{"compound": "Al7P2As2Sb3", "space_group": "R3m", "method": "DFT (PBEsol)", "C13 [GPa]": 35.24, "C33 [GPa]": 130.1, "C44 [GPa]": 30.31, "Poisson's ratio (Hill)": 0.272, "empirical Vickers hardness estimate [GPa]": 5.292, "isotropic aggregate V_P [km s⁻¹]": 5.514}
{"compound": "NbMo3Se8", "space_group": "P-6m2", "method": "r²SCAN+D3(BJ)", "DOS near E_F (about ±0.4 eV) [states/eV per atom]": 0.221}
{"compound": "BaTiN2", "space_group": "P4/nmm", "method": "SCAN", "average volume per atom [Å3/atom]": 16.0}
{"compound": "NbGeAs", "space_group": "I4mm", "method": "PET-OMat-S (machine-learned potential)", "remark": "without LO-TO splitting", "highest optical phonon frequency at Γ [1/cm]": 226}
{"compound": "Mg3BeN2O", "space_group": "P4/mmm", "method": "r2SCAN meta-GGA", "average volume per atom [Å3/atom]": 10.2}
{"compound": "TaNi", "space_group": "P4/nmm", "method": "PET-OMat-S (machine-learned potential)", "bulk modulus B_0 [GPa]": 204}
{"compound": "Hg₆S₃Se₂Te", "space_group": "P31m", "method": "DFT (PBEsol)", "remark": "without LO-TO splitting", "highest optical phonon frequency at Γ [1/cm]": 250}
{"compound": "CsCuSe (cesium copper selenide)", "space_group": "Cmcm", "system": "[100] axis strained by +2.4%, remaining dimensions unchanged", "method": "DFT (PBEsol)", "static dielectric constant ε_0": 8.3}
{"compound": "Cu₂In₂Te₃S", "space_group": "C2", "method": "PET-OMAD-S (machine-learned potential)", "bulk modulus B_0 [GPa]": 53}
{"compound": "LaYRhGe (lanthanum yttrium rhodium germanide)", "space_group": "Amm2", "method": "DFT (PBEsol)", "average volume per atom [Å3/atom]": 23.0}
{"compound": "LaNiO₄ (lanthanum nickel oxide)", "space_group": "P1̄", "system": "ε_[001] = -2%, uniaxial", "method": "PET-OMat-S (machine-learned potential)", "remark": "without LO-TO splitting", "highest optical phonon frequency at Γ [1/cm]": 819}
{"compound": "Zn₂HgS₃ (zinc mercury sulfide)", "space_group": "I2₁2₁2₁", "method": "Stillinger-Weber (force field)", "lowest Γ-point phonon frequency excluding acoustic modes (imaginary reported as negative) [1/cm]": -203.1}
{"compound": "LiBa₂CuO₄ (lithium barium copper oxide)", "space_group": "P4/mmm", "method": "HSEsol", "calculated bandgap [eV]": 2.01}
{"compound": "BeAg₂PbS₄ (beryllium silver lead sulfide)", "space_group": "I4̄", "method": "DFT (PBEsol)", "remark": "without LO-TO splitting", "highest optical phonon frequency at Γ [1/cm]": 521}
{"compound": "SrAgZnSi2", "space_group": "I-4m2", "method": "r2SCAN meta-GGA", "DOS near E_F (about ±0.2 eV) [states/eV per atom]": 0.220, "Drude plasma energy ħω_p averaged over directions [eV]": 4.789, "Drude plasma frequency for light polarized in the basal plane [eV]": 4.956, "unscreened plasma frequency along c [eV]": 4.435, "orientation-averaged ρλ product [10⁻¹⁶ Ω m²]": 19.21, "product of resistivity and electron mean free path in the ab plane [10⁻¹⁶ Ω m²]": 18.62}
{"compound": "GaAl₃Sb₂As₂", "space_group": "Pmm2", "method": "HSE06 hybrid DFT", "empirical Vickers hardness estimate [GPa]": 5.788, "isotropic aggregate V_P [km s⁻¹]": 5.141, "polycrystalline shear wave velocity [km s⁻¹]": 2.970, "Debye temperature from elastic constants [K]": 331.4}
{"compound": "Ga2AlAs3", "space_group": "C2221", "method": "AM05", "directional harmonic mean hole mass ⟨1/m_h*⟩⁻¹ [m0]": 0.135}
{"compound": "GaB₂P₂Sb", "space_group": "P3m1", "method": "r2SCAN meta-GGA", "lowest Γ-point phonon frequency excluding acoustic modes (imaginary reported as negative) [1/cm]": 90.21}
{"compound": "ordered MgSe₀.₆₂₅S₀.₃₇₅", "space_group": "I4/mmm", "method": "DFT (PBEsol)", "directionally averaged lattice thermal conductivity κ_L at 300 K [W/mK]": 6.129, "lattice contribution to the thermal conductivity normal to the c axis at 300 K [W/mK]": 6.171, "c-axis lattice thermal conductivity at 300 K [W/mK]": 6.046, "directionally averaged lattice thermal conductivity at 300 K without isotope scattering [W/mK]": 6.221}
{"compound": "CdIn2SiN4", "space_group": "I-42m", "system": "at 5 GPa", "method": "r2SCAN meta-GGA", "remark": "without LO-TO splitting", "highest optical phonon frequency at Γ [1/cm]": 817}
{"compound": "Ba-Ca-Ni compound BaCaNi", "space_group": "P2₁/m", "system": "ε_[100] = +2%, uniaxial", "method": "DFT (PBEsol)", "average volume per atom [Å3/atom]": 33.2}
{"compound": "Mg-Y-Ag compound Mg₂YAg₃", "space_group": "P4/mmm", "method": "r²SCAN+SOC", "formation energy from the elements [eV per atom]": -0.24}
{"compound": "tetradymite-type Bi2Te2Se", "space_group": "R-3m", "system": "-3% uniaxial strain along [1-100]", "method": "r²SCAN+D3(BJ)-ATM", "E_strained − E_unstrained [meV atom⁻¹]": 5.544, "applied uniaxial stress (σ > 0 for tension) [GPa]": -1.743}
{"compound": "Sn7GeAs8Se8", "space_group": "P2", "system": "at 2 GPa", "method": "r²SCAN+D3(BJ)", "remark": "without LO-TO splitting", "highest optical phonon frequency at Γ [1/cm]": 293}